[r²SCAN] amorphous InGaZnO4 of low density (5.53 g/cm³), In atom (bonded to 5 O and 1 H; to 6 O without the defect; 1.97 Å from the defect) at an O vacancy holding one H (charge -1; as H on metal; the missing O was bonded to 3 In and 1 Zn; nearest metals In at 1.7 Å, Zn at 2.0 Å, In at 2.5 Å, In at 2.7 Å and In at 2.8 Å) (remark: such values missed their lab check, which had only other elements; a learned potential made the glass; it may ionize in a larger cell; metals trap two of the electrons, and in HSE06 such forms are almost never as stable as charge +1): ¹¹⁵In nuclear quadrupole coupling constant (C_Q) = -166 MHz, quadrupolar asymmetry parameter ηQ = 0.67
[HSE06 on r²SCAN geometries] a-In–Ga–Zn–O with cation ratio In:Ga:Zn = 2:1:1, In atom (bonded to 5 O; to 6 O without the defect; 2.34 Å from the defect) at an O vacancy holding one H (charge +1; as H on metal; the missing O was bonded to 2 In and 2 Zn; nearest metals Zn at 1.8 Å, Zn at 2.0 Å, In at 2.3 Å, In at 2.6 Å and Ga at 3.4 Å) (remark: such values missed their lab check, which had only other elements; a learned potential made the glass): ¹¹⁵In nuclear quadrupole coupling constant (C_Q) = 337 MHz